Calculated properties

rhombohedral C₆H₁₂N₃OP (space group R3m), at a pressure of 8 GPa
functional: rVV10
electron effective mass m*: 0.93 mₑ

davemaoite (CaSiO₃) (space group Pm3̄m), -4.5% strain along [001], no Poisson relaxation
functional: r2SCAN meta-GGA
electron effective mass m*: 0.57 mₑ

monoclinic GeO₂ (space group C2/m), +1% strain along [001], no Poisson relaxation
functional: HSE06 hybrid DFT
electron effective mass m*: 0.49 mₑ

hexagonal Zn₄InAlO₇ (space group P6₃/mmc), under uniaxial strain of -0.8% in the [11̄00] direction
functional: r2SCAN meta-GGA
electron effective mass m*: 0.26 mₑ